Calculated properties

AgC4N3 (Ima2) by DD-r2SCANH with spin-orbit coupling → calculated bandgap 6.0 eV
PaLiO3 (R-3m) by hybrid DFT (HSE06) → calculated bandgap 5.0 eV